Simulation summary

Compound	Space group	Functional	Volume per atom [Å^3/atom]
Be2Zn3S5	R3m, No. 160	r2SCAN	18